Computed values

rev-vdW-DF2 run on gaseous Os(C11H16)(acac)2 (C11H16 has SMILES CC1=CCC2CC1CC=C2C), from the crystal with space group C2/c, 4 formula units per primitive cell, hypothetical packing copied from the Ru analogue finished: dipole moment μ = 2.36 D, d_avg(Os–O) = 2.079 angstrom, d_avg(Os–C) = 2.184 angstrom
ωB97M-V without VV10//ωB97X-D3(BJ) run on gaseous Ti(CH2Ph)Cl3, name: (benzyl)trichlorotitanium finished: μ = 2.47 D
ωB97X-D3(BJ) run on gaseous RuO(CO)3 finished: dipole moment μ = 2.77 D
ωB97X-D3(BJ) run on gaseous RuH(OSi(NH2)3)(chd)(CO)2, chd: 1,3-cyclohexadiene finished: dipole moment μ = 3.93 D
ωB97M-V without VV10//ωB97X-D3(BJ) run on gaseous CoCp(C2Me2)(CO), name: (2-butyne)(carbonyl)(cyclopentadienyl)cobalt finished: μ = 1.43 D
ωB97X-D3(BJ) run on gaseous Rh(CH3CH2O)Cl2 finished: dipole moment μ = 3.29 D
ωB97X-D3(BJ) run on gaseous W(SiBrF2)Br4 finished: dipole moment μ = 1.15 D
ωB97M-V without VV10//ωB97X-D3(BJ) run on gaseous TeCl(OSiMe3), name: chloro(trimethylsiloxo)tellurium finished: μ = 2.04 D
ωB97M-V without VV10//ωB97X-D3(BJ) run on gaseous Nb(CF3)Cl4, name: tetrachloro(trifluoromethyl)niobium finished: μ = 1.79 D
rev-vdW-DF2 run on gaseous Pb(C4H10NS)2 (C4H10NS has SMILES CN(C)CC[S-]), from the crystal with space group P212121, 4 formula units per primitive cell, an ordered model of a disordered crystal finished: dipole moment μ = 2.37 D, smallest harmonic vibrational wavenumber ν̃_min = 40 cm⁻¹, d_avg(Pb–S) = 2.641 angstrom
ωB97X-D3(BJ) run on gaseous RuF4I finished: dipole moment μ = 2.56 D
ωB97X-D3(BJ) run on gaseous SiHCl(OCH3)2 finished: dipole moment μ = 1.46 D